* Ta-Ti-O glass (cation ratio Ta:Ti = 56:44): r²SCAN+rVV10 (remark: a learned potential made the glass; this method failed its lab check; its conductivities tend to be low) Allen-Feldman thermal conductivity (600 K) 0.937 W/(m K)
* Al2O3 glass, strontium incorporated on the aluminum site, arithmetic mean over sites: HSE06 (remark: this method missed its lab check; a learned potential made the glass) vertical level above valence band (charge 0 to -1) 2.89 eV, vertical level below conduction band (charge 0 to -1) 2.56 eV